First-principles data

sphalerite-structure AlN:(Mg,Zr) with 4.17 at.% Mg and 4.17 at.% Zr relative to all cations, fully relaxed, single Al$_{44}$Mg$_2$Zr$_2$N$_{48}$ SQS
functional: r²SCAN+rVV10
volume per cation site: 21.36 Å3